Calculated properties

At the DFT-PBEsol level, the band of the O-H stretch of hydrogen-bonded OH bonded to two Zr (2 modes per cell) at the reacting site before the step O-H* + HfCl4 → O-HfCl3* + HCl on hydroxylated m-ZrO2(001) surface at a bridging OH coverage of 7.5 nm⁻² (supercell cross-section 1.1 nm²) (remark: such values missed their lab check in r2SCAN+rVV10) shows a harmonic freq. (intensity-weighted avg.) of 3313 1/cm.
According to r2SCAN+rVV10 on r2SCAN geometries, an extra Au atom in amorphous InGaZnO4 (charge +2, Fermi level at mid-gap, mean over cells' lowest sites) (remark: not checked against measurements; a learned potential made the glass; charge or spin leaves the guest in some cells) has an insertion energy relative to bulk Au of 1.02 eV and a solution energy relative to a free Au atom of -2.80 eV.
At the r2SCAN ΔSCF on r2SCAN+rVV10 geometries level, a surface Si atom (bonded to 3 Si, and to In of the adsorbate; 1.1 Å below the adsorbate-free surface's top heavy atom) beside reacted InMe3 (split into CH3In (on Si) and 2 × CH3 (on Si)) on clean Si(111) 2×2, adatom/rest-atom reconstructed (adsorption density 0.65 nm⁻²) (remark: its lab check passed, but had no case like this; the real surface's full reconstruction is left out; other products may be lower) shows a binding energy E_b of the silicon 2p3/2 level with respect to the vacuum level of the surface without adsorbates (calibrated to one measured line) of 103.55 eV, a Si 2p3/2 binding energy shift relative to the substrate peak of -0.52 eV, an initial-state contribution to the Si 2p3/2 core-level shift relative to the substrate peak of -0.45 eV and a final-state contribution to the Si 2p3/2 core-level shift relative to the substrate peak of -0.07 eV.
At the rev-vdW-DF2 level, an ordered monolayer of the phosphonic acid C12H27O3P (R-PO(OH)2 → RPO3* + H2, R = dodecyl) on bare Rh(111) (3.22 molecules per nm², 1 per cell) (remark: this kind of calculation missed its lab check) shows an adlayer thickness from the outermost atom of the uncoated surface to that of the adsorbates, disregarding hydrogen of 11.8 angstrom.
According to HSE06 on r2SCAN geometries, a Zn atom (bonded to 4 O at 1.96 to 2.01 Å) in amorphous Ga-Zn oxide (Ga:Zn = 1:5) (defect-free, quenched sample 6) (remark: such values missed their lab check; a learned potential made the glass; the sign means little, as η is near 1) has a C_Q(⁶⁷Zn) of -11.7 MHz.
According to harmonic transition-state theory on RPBE//rev-vdW-DF2, the reaction NiCp(NO)* → Ni(Cp)* + NO* on Si-terminated NiSi2(111) precovered with 5.2 CH3 per nm² (cell cross-section 1.15 nm^2) (remark: may be too fast, as any rise to the separated fragments isn't counted) has a decadic logarithm of the reactive sticking coefficient at 300 °C in the absence of blocking by the layer of -15.4.
According to hybrid DFT (HSE06), F_O in zircon-type ZrSiO4 (charge 0, spin 1/2, about Cs symmetry, nucleus: Zr with 8 O at 2.12 to 2.31 Å, 3.63 Å from the atom with the most spin) (remark: hardly checked against measurements for such a metal; this charge is never the stable one; much of the isotropic part may be the PAW potential's error; the isotropic part is numerically unsure by about 3 MHz; the orbital term is left out, and may be large; the isotropic part lacks core polarization) has an isotropic ⁹¹Zr HFCC of -11.7 MHz.
At the r2SCAN on r2SCAN+rVV10 geometries level, an N atom (in C10H24N3W; bonded to C and W) of the adsorbed product of the step W(NtBu)2(NMe2)2 → W(NtBu)2(NMe2)* + NMe2* on bare (100) face of TiN (adsorption density 0.86 nm⁻²) (remark: the product may have lower forms) shows an atoms-in-molecules (AIM) charge on N in the ground state of -1.25 e, a final-state partial charge on N from Bader analysis, including the charge of the core hole of -1.18 e and a number of electrons gained by the adsorbate on core-hole formation from Bader analysis, which overestimates the charge transfer of 0.85.
According to rev-vdW-DF2, Al(CH3)3(ads) on (Al,Co)-terminated CoAl(110) with PF3(ads) already present at 3.3 nm⁻² (cell cross-section 0.91 nm^2) (remark: it may split as it lands) has a net charge of the adsorbed species by Bader analysis of 0.20 e, an adsorption-induced work function change of -0.58 eV and a highest harmonic vibrational frequency of the adsorbate of 3094 1/cm.
At the DFT-PBEsol level, A2 (bcc) W as an ideal crystal (strained along the (112) normal at 0 K, transverse cell clamped, shear-free, in the smallest cell so no slip can occur) (remark: not checked against measurements) shows a maximum normal stress in a first-principles tensile test of 52.3 GPa.
According to r2SCAN+rVV10 on rescaled PBEsol geometries, the step running along [-12-10] that results from misorientation towards (0001) on the (10-11) surface of cobalt metal (Co) in #194 (monolayer-high step on the unreconstructed (30-34) vicinal surface, 14.5 Å wide terraces with closely spaced top two planes, edge termination second lowest in PBEsol energy, with 7-fold coordinated Co as its least coordinated atom) (remark: this method missed its lab check; a single point with large forces left, so relaxing it would change the energy; depends on the convention for the terraces' area, here their perpendicular projection) has a step energy per repeat unit along the edge of 289 meV and a ledge energy per unit length of 117.1 meV/Å.
According to harmonic transition-state theory on optB88-vdW//rev-vdW-DF2, *Zr(CH3O)(CH3) decomposition to *Zr(CH3) + *CH3O over the Si-terminated (021) facet of ZrSi2 (lattice constants c < a < b) (remark: the same calculation in rev-vdW-DF2 missed its lab check on barriers; the barrier may be too low, as DFT didn't follow the whole path) has a log10(k_1/s⁻¹), forward step, T = 200 °C of 3.3, a log10(k_1/s⁻¹), forward step, T = 300 °C of 5.0, a log10(k_1/s⁻¹), forward step, T = 400 °C of 6.2 and a log10 of the backward rate constant in site⁻¹ s⁻¹ at 300 °C and unit coverages of 5.5.
According to r2SCAN ΔSCF on r2SCAN+rVV10 geometries, an N atom (bonded to 2 H and N, and to Hf of the surface; donating an H bond to F; one of 2 alike) of intact adsorbed N2H4 on fluorinated m-HfO2(001) with 7.6 bridging F/nm² (adsorption density 0.95 nm⁻²) (remark: not checked against measurements; one of several forms of this termination; the surface is metastable, as it has a lower form) has a ΔE_B(N 1s) relative to N coordinated by 2 H and one N in N2H4 gas of 1.16 eV, an initial-state N 1s binding energy shift with respect to N bound to 2 H and another N in gaseous N2H4 of 2.96 eV and a core-hole screening contribution to the N 1s binding energy shift with respect to N bound to 2 H and another N in gaseous N2H4 of -1.80 eV.
At the rev-vdW-DF2 level, the dissociation of adsorbed CH2CCH2 into adsorbed CH2CCH and H on Pt(111) shows a C–H distance in the transition state, breaking bond of 1.51 angstrom, a TS imaginary mode frequency with a frozen slab (absolute value) of 839 1/cm, a q_ads(TS), net Bader charge of -0.01 e and a ZPVE correction to the forward barrier height of -0.15 eV.
According to hybrid DFT (HSE06), Mn_i in zinc-blende boron monoarsenide has a nearest-neighbour Mn–B distance, charge state +2 of 2.14 angstrom, a nearest-neighbour Mn–B distance, charge state +1 of 2.10 angstrom, a nearest-neighbour Mn–B distance, charge state 0 of 2.06 angstrom and a nearest-neighbour Mn–B distance, charge state -1 of 2.07 angstrom.
At the harmonic transition-state theory on optB88-vdW//rev-vdW-DF2 level, the reaction Ni(tmeda)Cl2* → Ni(tmeda)Cl* + Cl* on Ni/Si-terminated NiSi(111) precovered with 5.2 Cl per nm² (1.54 nm² cell, tmeda: tetramethylethylenediamine) (remark: the same calculation in rev-vdW-DF2 missed its lab check on clean surfaces' barriers; the layer rearranges into a higher form than its reference, and a lower one may exist; the search may have missed a lower arrangement of the layer; any barrier to entering the layer is left out; may be too fast, as any rise to the separated fragments isn't counted) shows a decadic logarithm of the reactive sticking coefficient at 300 °C in the absence of blocking by the layer of 0.0.
According to hybrid DFT (HSE06), the (Sn_C + V_C) complex in cubic diamond (carbon) (charge +1, spin 1/2, about C2h symmetry, nucleus: Sn with 6 C at 2.09 to 2.10 Å, part of the defect, 2.09 Å from the atom with the most spin) (remark: the isotropic part lacks core polarization) has a smallest-magnitude principal value of the ¹¹⁹Sn hyperfine tensor of 1104 MHz, an A(¹¹⁹Sn) principal value (middle in magnitude) of 1156 MHz and a largest-magnitude principal value of the ¹¹⁹Sn hyperfine tensor of 1164 MHz.
According to ωB97M-V//ωB97X-D3(BJ), gaseous Zr(NMe2)3(O2CH) (name: tris(dimethylamido)(formato)zirconium) has a N 2p AO contribution to the ionized MO (vertical ionization) of 67 %, a H 1s AO contribution to the ionized MO (vertical ionization) of 17 %, a Zr 4d AO contribution to the ionized MO (vertical ionization) of 10 % and an rms radius of the hole orbital for vertical ionization of 1.6 angstrom.
At the rev-vdW-DF2 level, splitting of SiCl2CH3* into CH3* + SiCl2* on the mixed cobalt/silicon-terminated CoSi2(110) surface (remark: not checked against measurements) shows a reaction energy with each species adsorbed separately of 0.32 eV.
At the ωB97M-V/SMD//B3LYP-D4 level, the intermediate in aqueous HF etching of the Si-N bond of Si(NH2)3-NH2, a silicon nitride cluster model (no further explicit waters, etchant at 1 mol/L, associative path; at this point: adduct) shows a Si-N Wiberg bond order (bond to the leaving group) of 0.38, an IAO atomic charge at the Si centre of 1.77 e, an IAO atomic charge on the departing N atom of -0.77 e and a Wiberg bond index of the newly formed Si–F bond of 0.48.
At the DD-r2SCAN level, the (C_Al + Cl_O) complex in α-aluminum(III) oxide (most stable geometry for each charge state) (remark: not checked against measurements) shows an E(2+/+) - E_VBM of 4.91 eV, a ∂(ε(+2/+1) − E_VBM)/∂P of -24 meV/GPa and a pressure coefficient of the depth of the (+2/+1) charge transition level below the conduction band edge of 74 meV/GPa.
According to B2GP-PLYP-D3(BJ)//ωB97X-D3(BJ), the gas-phase ion-pair formation e⁻ + LaCp2Br → LaCpBr⁺ + Cp⁻ + e⁻ (remark: not checked against measurements) has a reaction threshold energy from thermochemistry at 0 K of 7.96 eV.
At the G0W0 from r2SCAN + r2SCAN relaxation energies level, Ru_i in MgZn7Se8 in #216 (atomically ordered alloy) (remark: a lower state may be missing; less sure for a partly filled d or f shell; the host's gap may be too narrow; not converged with the cell's size; not checked against measurements) shows an E(2+/+) - E_VBM of 1.27 eV.
According to BEEF-vdW on rev-vdW-DF2 geometries, an ordered monolayer of the alkyne C6H10 (R-C≡CH → RCC* + ½ H2, R = butyl) on clean (110) facet of RuAl (areal density 5.32 nm⁻², 2-molecule supercell) (remark: not checked against measurements; r2SCAN+rVV10's magnetism here may be an artefact) has an energy of reaction per attached molecule starting from the unfunctionalised substrate and the gas (negative if downhill) of -1.85 eV and a work function of the bare surface of 4.91 eV.
At the HSE06 ΔSCF on r2SCAN+rVV10 geometries level, a C atom (in C9H17HfN2; bonded to H, 2 C and Hf; one of 5 alike) of reacted HfCp(NMe2)3 (split into C9H17HfN2 (on O) and C2H6N (on Sn)) on clean rutile SnO2(110) surface (adsorption density 0.78 nm⁻²) (remark: not checked against measurements; other products may be lower) shows a shift in carbon 1s binding energy from that of carbon bonded to H, 2 C and Hf in gaseous cyclopentadienyltris(dimethylamido)hafnium of 0.82 eV.
At the RPBE on rescaled r2SCAN geometries level, B bound to the Nb vacancy in columbium carbide (NbC) in #225 (remark: not checked against measurements) shows a log10 of the vacancy-to-host-atom ratio at which half of the boron is trapped at 100 °C of -42.8, a log10 of the vacancy-to-host-atom ratio at which half of the boron is trapped at 400 °C of -23.9 and a log10 of the vacancy-to-host-atom ratio at which half of the boron is trapped at 800 °C of -15.2.
At the HSE06 ΔSCF on r2SCAN geometries level, an In atom (neighbours O at 2.08, 2.08, 2.11, 2.12 and 2.24 Å; nearest metal Ga at 2.91 Å; 2.49 Å from the defect) at an O vacancy (charge +2; the missing O was bonded to 2 In and 1 Ga; nearest metals Ga at 2.2 Å, In at 2.5 Å, Ga at 2.5 Å, In at 2.9 Å and In at 3.5 Å) in amorphous In-Ga oxide (In:Ga = 1:2) (remark: not checked against measurements; a learned potential made the glass; without the cell's charged background, about 0.2 eV higher per unit of positive charge) shows an In 3d core-level shift (CLS) from the mean In binding energy in the pristine film of -0.16 eV.
According to r2SCAN+rVV10//rev-vdW-DF2, the reaction SiH4* → SiH3* + H* on Mo(110) precovered with 2.3 acac per nm² (1.75 nm² cell, acac: acetylacetonate) (remark: not checked against measurements; an adsorbed state may be short-lived; it may split as it lands; the layer has a lower arrangement that the search missed) has a reaction energy with each species adsorbed separately of -0.44 eV.
At the DFT (r2SCAN) level, an In atom (bonded to 6 O; 2.73 Å from the defect) at interstitial H (charge +1; as a hydroxyl; nearest metals In at 2.5 Å, Ga at 2.5 Å, In at 2.6 Å, In at 2.7 Å and Zn at 2.8 Å) in amorphous In-Ga-Zn-O (In:Ga:Zn = 3:1:2) (remark: such values missed their lab check, which had only other elements; a learned potential made the glass) shows a ¹¹⁵In quadrupolar coupling constant C_Q of 171 MHz and an electric field gradient asymmetry parameter of 0.56.
At the transition-state theory with Eckart tunneling on PW6B95-D3(BJ)//ωB97X-D3(BJ) level, the gas-phase reaction WOCl3I + HI → WOCl2I2 + HCl (remark: the same calculation in ωB97M-V missed its lab check on rates) shows a common logarithm of the high-pressure limiting rate coefficient in cm³ molecule⁻¹ s⁻¹ at 100 °C of -20.4, a common logarithm of the high-pressure limiting rate coefficient in cm³ molecule⁻¹ s⁻¹ at 200 °C of -19.0, a common logarithm of the high-pressure limiting rate coefficient in cm³ molecule⁻¹ s⁻¹ at 300 °C of -18.1 and a common logarithm of the high-pressure limiting rate coefficient in cm³ molecule⁻¹ s⁻¹ at 400 °C of -17.4.
At the harmonic transition-state theory on rev-vdW-DF2 level, the reaction (Cp)* → cyclo[CCHCHCHCH]* + H* on Si-terminated HfSi(210) (axes b < c < a) (remark: this method missed its lab check on barriers) shows a log10(k_1/s⁻¹), forward step, T = 200 °C of -0.3, a log10(k_1/s⁻¹), forward step, T = 300 °C of 1.9, a log10(k_1/s⁻¹), forward step, T = 400 °C of 3.5 and a log10 of the backward rate constant in site⁻¹ s⁻¹ at 300 °C and unit coverages of 1.7.
At the DFT (r2SCAN) level, an In atom (neighbours O at 2.12, 2.14, 2.15 and 2.23 Å; H at 1.80 Å; nearest metal In at 3.24 Å; 1.8 Å from the defect) at an O vacancy holding two H (charge 0; as two H on metals; the missing O was bonded to 2 In and 2 Ga; nearest metals Ga at 2.2 Å, Ga at 2.2 Å, In at 2.3 Å, In at 2.8 Å and In at 3.4 Å) in indium gallium oxide (amorphous, 1 In per 1 Ga) (remark: not checked against measurements; a learned potential made the glass; with the core hole its sign may differ) shows a ΔE_B(In 1s, initial state) with respect to the pristine-film In average of 0.35 eV and an initial-state indium 1s core-electron binding energy minus that of the same atom without the defect of -0.01 eV.